NiAl (11$\bar{2}$0) (P3m1, #156), 8.2 Å thin film by DFT (PBEsol) -> surface energy γ 1.71 J m-2
CaPtP (110) (Pmc2$_{1}$, #26), 11.5 Å thin film by HSE06 hybrid DFT -> VBM depth below vacuum 3.61 eV
MgZn$_{2}$Se$_{2}$Te (Imm2, #44), Bi-for-Mg substitution, 1 of 5 replaced by r2SCAN+rVV10 -> net spin magnetic moment per cell 1 μB, largest local magnetic moment (spin contribution) 0.309 μB
Hf$_{2}$CoAl$_{8}$ (P4/mmm, #123), Ti-for-Hf substitution, 1 of 8 replaced by HSE06 hybrid DFT -> DOS near E$_{F}$ (about ±0.4 eV) 0.310 states/eV per atom
SrCdNi$_{6}$O$_{8}$ (Pm$\bar{3}$, #200) by PET-OMAD-S (machine-learned potential) -> Voigt–Reuss–Hill shear modulus 83.48 GPa, E$_{VRH}$ 218.7 GPa, highest Gamma-point phonon wavenumber of the calculated cell 519.9 cm⁻¹, ΔE$_{mix}$ vs. Pm$\bar{3}$n CdNi$_{3}$O$_{4}$ and Pm$\bar{3}$n SrNi$_{3}$O$_{4}$ -3.354 meV atom⁻¹, ν$_{VRH}$ 0.310, polycrystalline longitudinal sound velocity 6.588 km s⁻¹
Pd2MnTe4 (I41/amd), As substituting for Te, 1 in 16 by BEEF-vdW (remark: doubtful: it includes the strain energy of another functional's geometry) -> energy of substitution 0.47 eV
Co$_{7}$Ni$_{2}$ (10$\bar{1}$0) (P$\bar{3}$1m, #162), 11.0 Å thin film by r2SCAN meta-GGA -> magnetic moment 1.61 μB/atom
In$_{2}$SnSe$_{3}$ (P2$_{1}$/m, #11) by DFT (PBEsol) -> Voigt–Reuss–Hill shear modulus 11.98 GPa, E$_{VRH}$ 30.72 GPa, ν$_{VRH}$ 0.282
NbNiSn (110) (F$\bar{4}$3m, #216), 12.6 Å thin film by HSE06 hybrid DFT -> WF 4.56 eV
Ta$_{5}$W$_{4}$Al (110) (P4/mmm, #123), 9.2 Å thin film by r2SCAN meta-GGA (remark: doubtful) -> DOS near E$_{F}$ (about ±0.2 eV) 0.683 states/eV per atom
CaYIr (110) (F$\bar{4}$3m, #216), 7.1 Å thin film by N12-SX (remark: doubtful: it includes the strain energy of another functional's geometry) -> surface energy γ 0.97 J m-2
AgCoCl3 (Cmc21), sheet, 2 layers by HSE06+D3 (remark: not the ground state) -> energy of cleavage 0.16 J m-2
MnFe$_{2}$Al$_{3}$ (P4/mmm, #123) by r2SCAN meta-GGA (remark: doubtful: it relaxed to a cell whose proportions differ from the given one's by over 8%) -> V/N 13.1 Å^3/atom
NaPS3 (P21/m), Cl substituting for S (site 1 of 5), 1 in 24 by HSE06 hybrid DFT -> a 6.929 Å, b lattice parameter 8.031 Å, c-axis lattice parameter 9.123 Å, average distance from the dopant atom to the nearest neighboring atom 2.672 Å, change in average atomic volume 0.397 %
InSe (Cmcm, #63) by HSE06+D3 -> theoretical band gap E$_{g}$ 1.27 eV [experiment: InSe (γ, R3m): band gap = 1.25 eV (single crystal, 298 K, PL peak energy, exfoliated multilayer flake about 20 nm thick, photoluminescence)]
Nb$_{2}$ReWSe$_{8}$ (Cm, #8) by DFT-LDA (remark: doubtful: the average over energy may be far from the value at the Fermi level itself, and can even change the other way) -> DOS near E$_{F}$ (about ±0.4 eV) 0.377 states/eV per atom
CsK$_{2}$Au$_{3}$Sb$_{2}$ (R$\bar{3}$m, #166), neutral Cs on the K site, simulation box of 32 atoms by HSE06 hybrid DFT -> theoretical widest band gap in the vicinity of the Fermi level 1.450 eV, theoretical highest occupied to lowest unoccupied eigenvalue gap 1.450 eV
Mg$_{3}$Hf$_{2}$TiN$_{6}$, (100)-oriented film, ~13 Å thick, indexed on the ordered crystal's axes, outermost Mg replaced by Zn by HISS -> theoretical band gap E$_{g}$ 2.34 eV
MgZr$_{3}$Pt$_{2}$PdIn$_{2}$ (010) (Amm2, #38), 6.5 Å thin film by r2SCAN meta-GGA -> DOS near E$_{F}$ (about ±0.2 eV) 1.034 states/eV per atom
CrIrNi (010) (P2$_{1}$/m, #11), 4.2 Å thin film by r2SCAN meta-GGA -> surface energy γ 2.51 J m-2
Zr$_{3}$Ga$_{3}$Al (C2/m, #12) by DFT (PBEsol) -> DOS near E$_{F}$ (about ±0.4 eV) 0.505 states/eV per atom, Voigt–Reuss–Hill shear modulus 74.75 GPa, E$_{VRH}$ 186.2 GPa, ν$_{VRH}$ 0.245, polycrystalline longitudinal sound velocity 5.770 km s⁻¹, transverse acoustic velocity v$_{T}$ in polycrystalline form 3.351 km s⁻¹
LaNi$_{3}$Zn$_{2}$, (110)-oriented film, ~12 Å thick, indexed on the ordered crystal's axes, outermost Ni replaced by Cu by HSE06 hybrid DFT -> DOS near E$_{F}$ (about ±0.2 eV) 0.286 states/eV per atom
PtCu$_{2}$, (001)-oriented film, ~11 Å thick, outermost Cu replaced by Ag by HSE06 hybrid DFT (remark: doubtful) -> DOS near E$_{F}$ (about ±0.2 eV) 0.313 states/eV per atom
MgZn2HgSSe3 (Pm) by MACE-MPA-0 (machine-learned potential) -> V/N 25.3 Å^3/atom